Compound  System  Functional  Remark  Result
amorphous phase of Ta2O5  one triplet O2 molecule  transition-state theory on rev-vdW-DF2 on r²SCAN+rVV10 geometries  not checked against measurements; a learned potential made the glass; the search can miss sites where the gas takes an electron or reacts; uncertain by an order of magnitude or more; a real film may be far more permeable; in some cells the barrier is only a lower bound for its path, or one of the path's saddles is unconfirmed, so the barrier may be too low, or a lower path may be missing, or the gas only turns or shifts at the saddle, or the top is approximate, as no saddle converged  log10 of the permeability in mol/(m s Pa) (dilute gas, 25 °C, median over 5 cells) -52.8; log10 of the permeability in mol/(m s Pa) (dilute gas, 200 °C, median over 5 cells) -39.1; log10 of the permeability in mol/(m s Pa) (dilute gas, 400 °C, median over 5 cells) -32.1
amorphous phase of Y2Si2O7  one Ar atom  transition-state theory on r²SCAN+rVV10  not checked against measurements; a learned potential made the glass; uncertain by an order of magnitude or more; a real film may be far more permeable; in some cells one of the path's saddles is unconfirmed, so the barrier may be too low, or a lower path may be missing  log10 of the permeability in mol/(m s Pa) (dilute gas, 25 °C, median over 5 cells) -78.0; log10 of the permeability in mol/(m s Pa) (dilute gas, 200 °C, median over 5 cells) -54.4; log10 of the permeability in mol/(m s Pa) (dilute gas, 400 °C, median over 5 cells) -42.5; log10 of the permeability in mol/(m s Pa) (dilute gas, 900 °C, median over 5 cells) -30.4
amorphous phase of Sc2O3  one H2 molecule  transition-state theory on r²SCAN on r²SCAN+rVV10 geometries  not checked against measurements; a learned potential made the glass; for the intact gas, which may also react with the glass; uncertain by an order of magnitude or more; a real film may be far more permeable; in some cells the top is approximate, as no saddle converged, or a lower path may be missing  log10 of the permeability in mol/(m s Pa) (dilute gas, 25 °C, median over 5 cells) -51.4; log10 of the permeability in mol/(m s Pa) (dilute gas, 200 °C, median over 5 cells) -37.6; log10 of the permeability in mol/(m s Pa) (dilute gas, 400 °C, median over 5 cells) -30.6
amorphous phase of As2Se3  one HF molecule  transition-state theory on r²SCAN+rVV10  not checked against measurements; a learned potential made the glass; may hold only below about 10^3 Pa; uncertain by an order of magnitude or more; a real film may be far more permeable; in some cells a lower path may be missing, or the gas only turns or shifts at the saddle  log10 of the permeability in mol/(m s Pa) (dilute gas, 25 °C, median over 5 cells) -19.2